compound; symmetry; theory; bulk elastic modulus [GPa]
ScNbZr₂Ti₄As₄; No. 38; MACE-MPA-0 (machine-learned potential); 150